DFT results

## C1 Si9 [I-4], neutral vacant silicon site (site 1 of 3), 30-atom cell, Si-rich growth conditions
LAK results
remark: doubtful: it includes the strain energy of another functional's geometry
formation energy E_f: 3.9 eV

## ordered Sn0.4375Ge0.4375Si0.125 [P3m1], neutral vacant germanium site (site 1 of 7), relative to the pure elements, supercell of 48 atoms
MACE-MPA-0 (machine-learned potential) results
formation energy E_f: 1.3 eV

## Rb3NbSe3Te [R3m], neutral Nb-on-Te antisite, 32-atom cell, from the pure elements
DFT (r2SCAN) results
formation energy E_f: 7.3 eV

## La3Rh7Au2 [C2/m], neutral La-on-Au antisite, 36-atom cell, from the pure elements
DFT (PBEsol) results
formation energy E_f: -0.1 eV

## Ge1 O1 Sr3 [Imma], neutral interstitial oxygen, relative to the pure elements, supercell of 30 atoms
DFT (PBEsol) results
formation energy E_f: -3.9 eV

## Ca2 Mn1 Se4 Sn1 [P2/m], neutral vacant manganese site, relative to the pure elements, supercell of 32 atoms
DFT-LDA results
remark: doubtful: it includes the strain energy of another functional's geometry
formation energy E_f: 0.3 eV

## Pt1 Ru1 [R-3m], neutral vacant platinum site, 32-atom cell, Pt-rich growth conditions
DFT (r2SCAN) results
formation energy E_f: 1.3 eV

## As1 In1 Pd3 [P1], neutral vacant palladium site (site 6 of 6), relative to the pure elements, supercell of 30 atoms
OFR2 results
remark: doubtful: it includes the strain energy of another functional's geometry
formation energy E_f: 1.3 eV

## H3 Li3 N2 [Pm], neutral interstitial nitrogen, relative to the pure elements, supercell of 32 atoms
DFT-LDA results
remark: doubtful: it includes the strain energy of another functional's geometry
formation energy E_f: 1.4 eV

## As2 B1 Ga1 [I-42d], neutral vacant arsenic site, relative to the pure elements, supercell of 64 atoms
SevenNet-l3i5 (machine-learned potential) results
formation energy E_f: 2.4 eV

## Rb2PdI6 [I4/m], neutral I vacancy (5-fold site), 36-atom cell, from the pure elements
vdW-DF-cx results
remark: doubtful: it includes the strain energy of another functional's geometry
formation energy E_f: 1.5 eV

## BaSrPt [P3m1], neutral Sr vacancy, 27-atom cell, from the pure elements
hybrid DFT (HSE06) results
remark: doubtful: it includes the strain energy of another functional's geometry
formation energy E_f: 2.4 eV

## C1 Cu1 Nb2 S2 [P3m1], neutral interstitial sulfur, relative to the pure elements, supercell of 24 atoms
TM results
remark: doubtful: it includes the strain energy of another functional's geometry
formation energy E_f: 2.4 eV

## Mo1 Se3 Ta1 Te1 [Pmm2], neutral vacant molybdenum site (next to 4 Se and 2 Te), relative to the pure elements, supercell of 24 atoms
optB88-vdW results
remark: doubtful: the cells may differ in a second way, such as a distortion that only some of them made, so their differences needn't come from the stated change
formation energy E_f: 2.4 eV

## Ca1 N6 Y3 Zr2 [C2/m], neutral vacant nitrogen site (next to 1 Ca, 3 Y and 2 Zr), relative to the pure elements, supercell of 36 atoms
r²SCAN+SOC results
remark: doubtful: it includes the strain energy of another functional's geometry
formation energy E_f: 4.2 eV

## Mo2 Se8 Ti1 W1 [Pmm2], neutral vacant molybdenum site (site 2 of 2), relative to the pure elements, supercell of 24 atoms
OFR2 results
remark: doubtful: it includes the strain energy of another functional's geometry
formation energy E_f: 4.8 eV